{"formula": "PbMn2Cl6", "sg": "P-31m", "xc": "PET-OMat-S (machine-learned potential)", "elastic constant C44 [GPa]": 15.53, "Poisson's ratio (Hill average)": 0.337, "longitudinal speed of sound in a polycrystal [km/s]": 3.702, "transverse speed of sound in a polycrystal [km/s]": 1.838, "elastic Debye temperature [K]": 206.6}
{"formula": "rhombohedral ZnAs2Te", "sg": "R3m", "case": "(0001) in-plane biaxial strain of -0.5%", "xc": "HSE06+D3", "calculated band gap [eV]": 0.81}
{"formula": "orthorhombic Y4Pt3Ga", "sg": "Pmm2", "case": "ε_biax = +2% in the (001) plane, all other strains zero", "xc": "PET-OMAD-S (machine-learned potential)", "energy relative to the unstrained cell [meV/atom]": 10.11, "mean in-plane stress, positive in tension [GPa]": 3.545}
{"formula": "triclinic CuFeBr2I2", "sg": "P1", "case": "ε_biax = +2% in the (001) plane, all other strains zero", "xc": "HSE06", "calculated band gap [eV]": 2.04}
{"formula": "cubic Ba2FeNbO6", "sg": "Fm-3m", "xc": "HSEsol", "net moment [μB per atom]": 0.50}
{"formula": "tetragonal Ag6GeSO8", "sg": "I41/amd", "case": "(001) in-plane biaxial strain of -1%", "xc": "r²SCAN", "energy relative to the unstrained cell [meV/atom]": 0.814, "mean in-plane stress, positive in tension [GPa]": -0.767}
{"formula": "C26H8Br2F14N2O4", "sg": "P-1", "xc": "optB88-vdW", "remark": "doubtful", "mean electron mass [electron masses]": 1.86}
{"formula": "orthorhombic Sc4Sb3Se", "sg": "Cmmm", "case": "(001) in-plane biaxial strain of +0.5%", "xc": "r²SCAN", "lattice constant a [Å]": 8.247, "lattice constant b [Å]": 11.64, "lattice constant c [Å]": 4.077, "density [g/cm³]": 5.297, "mean distance to the nearest neighbour [Å]": 2.884, "shortest distance from Se to its first shell of neighbours [Å]": 2.866}
{"formula": "tetragonal Ti2MnPt2CoAl2", "sg": "P-4m2", "xc": "PBEsol+DMFT", "calculated band gap [eV]": 0.00}
{"formula": "cubic Mg4SiGeO8", "sg": "F-43m", "case": "(001) in-plane biaxial strain of +0.75%", "xc": "HSE12s", "calculated smallest direct gap [eV]": 6.329}
{"formula": "Pt4NiCu3", "sg": "P4/mmm", "case": "-1.5% uniaxial strain along [100]", "xc": "EAM (force field)", "volume [Å³ per atom]": 12.7}
{"formula": "cubic NbVBr6", "sg": "Fm-3m", "case": "at p = 3 GPa", "xc": "TM", "net moment [μB per atom]": 0.25}
{"formula": "tetragonal Ni6InGaN", "sg": "P42/mmc", "xc": "SCAN+rVV10", "remark": "doubtful: it includes the strain energy of another functional's geometry", "energy relative to the F-43m order [meV/atom]": -14.01}
{"formula": "Pt6AgAu", "sg": "P4/mmm", "case": "+3% biaxial strain in the (001) plane, other dimensions held", "xc": "TPSS", "density of states within about 0.2 eV of the Fermi level [states/eV per atom]": 0.994}
{"formula": "tetragonal Ag2Cu2TiS4", "sg": "I-42m", "xc": "GGA-PBEsol", "static permittivity": 9.5}
{"formula": "monoclinic SnMnS3", "sg": "P21/m", "case": "in the CoMnS3 lattice", "xc": "HSE06", "largest spin moment on one atom [μB]": 0.141}